First-principles data

[r²SCAN] Na3SrB2O6 in P-3m1: computed insulating-spin bandgap = 3.60 eV
[r2SCAN+U+rVV10] KCu2Cl4 in Fddd: computed insulating-spin bandgap = 3.83 eV
[r²SCAN] PtFrTeO6 in P312: computed insulating-spin bandgap = 2.69 eV
[r2SCAN+U] MnCuAsO6 in P-31c: computed insulating-spin bandgap = 2.88 eV
[r2SCAN+rVV10] MnCs2Se3 in Cmcm: computed insulating-spin bandgap = 1.45 eV
[r2SCAN+rVV10] CmTc2O8 in P-3m1: computed insulating-spin bandgap = 3.58 eV
[r²SCAN] MnAg2SbS4 in Pmn2_1: computed insulating-spin bandgap = 1.47 eV
[r²SCAN] Pd2Gd5O12 in C2/m: computed insulating-spin bandgap = 1.98 eV
[r²SCAN] K2Ni2US4 in C2/m: computed insulating-spin bandgap = 1.26 eV
[r²SCAN] MgCu2O4 in P3m1: computed insulating-spin bandgap = 0.70 eV
[r²SCAN] PtCuAsO6 in P-31c: computed insulating-spin bandgap = 2.85 eV
[r2SCAN+rVV10] Rb3LiCu2Br8 in P-3m1: computed insulating-spin bandgap = 4.39 eV
[r²SCAN] CrMgTeO6 in P-31c: computed insulating-spin bandgap = 2.58 eV
[r²SCAN] Pd3Na4KF12 in Im-3: computed insulating-spin bandgap = 2.54 eV
[r²SCAN] CaRhSbO6 in P-31c: computed insulating-spin bandgap = 3.10 eV
[r2SCAN+U] TiCr2KO8 in C2/m: computed insulating-spin bandgap = 2.70 eV